A Si atom (bonded to 4 Cl, and to 2 O of the surface) of intact adsorbed SiCl4 on amorphous InGaZnO4 with a surface OH density of 6.9 nm⁻² (surface coverage 0.86 nm⁻²) was studied in r²SCAN+rVV10 (remark: one small patch, and a learned potential made the glass; the surface is metastable, as it has a lower form; at best metastable, as a reacted form is lower), where its shortest Si–Cl bond equals 2.14 Å, its maximum Si–Cl bond length equals 2.33 Å, its shortest Si–O_surf bond distance equals 1.77 Å, its max. Si-O bond length (adsorbate-substrate) equals 1.83 Å and its height along the surface normal, measured from the adsorbate-free slab's topmost heavy atom equals -0.2 Å.
Within r²SCAN+rVV10, a Si atom (in Cl5Si2; bonded to 2 Cl and Si, and to Ni of the surface) of reacted Si2Cl6 (split into Cl5Si2 (on Ni) and Cl (on Al and Ni)) on NiAl(110) (clean surface) (surface coverage 1.08 nm⁻²) (remark: other products may be lower) is found to have a shortest Si–Cl bond of 2.11 Å, a maximum Si–Cl bond length of 2.18 Å, a Si-Si bond distance of 2.36 Å, a silicon–nickel bond distance to the surface of 2.18 Å and a height along the surface normal, measured from the adsorbate-free slab's topmost heavy atom of 2.1 Å.
Within r²SCAN+rVV10, a Si atom (bonded to 4 Cl, and to Ir of the surface) of intact adsorbed SiCl4 on pristine Ir(111) (surface coverage 0.98 nm⁻²) (remark: at best metastable, as a reacted form is lower) is found to have a shortest Si–Cl bond of 2.08 Å, a maximum Si–Cl bond length of 2.36 Å, a silicon–iridium bond distance to the surface of 2.33 Å and a height along the surface normal, measured from the adsorbate-free slab's topmost heavy atom of 2.4 Å.
Within r²SCAN+rVV10, a Si atom (in Cl3Si; bonded to 3 Cl, and to O of the surface) of reacted SiCl4 (split into Cl3Si (on O) and Cl (on Hf)) on amorphous HfO2 with a surface OH density of 6.7 nm⁻² (surface coverage 0.84 nm⁻²) (remark: one small patch, and a learned potential made the glass; other products may be lower) is found to have a shortest Si–Cl bond of 2.04 Å, a maximum Si–Cl bond length of 2.05 Å, a silicon–oxygen bond distance to the surface of 1.59 Å and a height along the surface normal, measured from the adsorbate-free slab's topmost heavy atom of 0.1 Å.
A Si atom (in Cl3Si; bonded to 3 Cl, and to O of the surface) of reacted SiCl4 (split into Cl3Si (on O) and Cl (on Si)) on CH3-functionalized a-SiO2 with 4.1 Si-CH3 sites per nm² (surface coverage 0.69 nm⁻²) was studied in r²SCAN+rVV10 (remark: one small patch, and a learned potential made the glass; other products may be lower), where its shortest Si–Cl bond equals 2.01 Å, its maximum Si–Cl bond length equals 2.04 Å, its silicon–oxygen bond distance to the surface equals 1.60 Å and its height along the surface normal, measured from the adsorbate-free slab's topmost heavy atom equals -1.4 Å.
Within r²SCAN+rVV10, a Si atom (bonded to 2 Cl, and to 3 Ru of the surface) of intact adsorbed SiCl2 on pristine Ru(0001) (surface coverage 0.99 nm⁻²) (remark: at best metastable, as a reacted form is lower) is found to have a shortest Si–Cl bond of 2.06 Å, a maximum Si–Cl bond length of 2.22 Å, a shortest Si–Ru_surf bond distance of 2.34 Å, a max. Si-Ru bond length (adsorbate-substrate) of 2.83 Å and a height along the surface normal, measured from the adsorbate-free slab's topmost heavy atom of 1.9 Å.
Within r²SCAN+rVV10, a Si atom (bonded to 3 Cl and Si, and to Si of the surface) of intact adsorbed Si2Cl6 on bare C54-phase TiSi2(001) (surface coverage 0.64 nm⁻²) (remark: the thin slab distorts; the surface is metastable, as it has a lower form; partly dissociated, with a bond stretched by over 18%; at best metastable, as a reacted form is lower; a bond of the surface opens) is found to have a shortest Si–Cl bond of 2.09 Å, a maximum Si–Cl bond length of 2.45 Å, a Si-Si bond distance of 2.44 Å, a Si–Si bond distance to the substrate surface of 2.39 Å and a height along the surface normal, measured from the adsorbate-free slab's topmost heavy atom of 2.4 Å.
Within r²SCAN+rVV10, a Si atom (bonded to 3 Cl and Si; one of 2 alike) of intact adsorbed Si2Cl6 on RuAl(110) (clean surface) (surface coverage 1.00 nm⁻²) (remark: at best metastable, as a reacted form is lower) is found to have a shortest Si–Cl bond of 2.04 Å, a maximum Si–Cl bond length of 2.06 Å, a Si-Si bond distance of 2.37 Å and a height along the surface normal, measured from the adsorbate-free slab's topmost heavy atom of 3.5 Å.
Within r²SCAN+rVV10, a Si atom (in Cl5Si2; bonded to 3 Cl and Si) of reacted Si2Cl6 (split into Cl5H2NSi2 (with NH2 from the slab, with no bond to the surface) and Cl (on Al)) on AlN(0001) with 75% NH2 and 25% NH3 on the top-layer Al sites (surface coverage 1.00 nm⁻²) (remark: the slab has an unscreened polarization field; other products may be lower) is found to have a shortest Si–Cl bond of 2.04 Å, a maximum Si–Cl bond length of 2.05 Å, a Si-Si bond distance of 2.36 Å and a height along the surface normal, measured from the adsorbate-free slab's topmost heavy atom of 4.1 Å.
Within r²SCAN+rVV10, a Si atom (bonded to 4 Cl, and to O of the surface) of intact adsorbed SiCl4 on amorphous Al2O3 with a surface OH density of 7.2 nm⁻² (surface coverage 0.90 nm⁻²) (remark: one small patch, and a learned potential made the glass; the surface is metastable, as it has a lower form; a bond of the surface opens) is found to have a shortest Si–Cl bond of 2.06 Å, a maximum Si–Cl bond length of 2.25 Å, a silicon–oxygen bond distance to the surface of 1.73 Å and a height along the surface normal, measured from the adsorbate-free slab's topmost heavy atom of 1.0 Å.
A Si atom (bonded to 3 Cl and Si, and to Si of the surface) of intact adsorbed Si2Cl6 on p(2×2) asymmetric-dimer reconstruction of clean Si(100) (surface coverage 0.85 nm⁻²) was studied in r²SCAN+rVV10 (remark: at best metastable, as a reacted form is lower), where its shortest Si–Cl bond equals 2.08 Å, its maximum Si–Cl bond length equals 2.26 Å, its Si-Si bond distance equals 2.47 Å, its Si–Si bond distance to the substrate surface equals 2.35 Å and its height along the surface normal, measured from the adsorbate-free slab's topmost heavy atom equals 1.9 Å.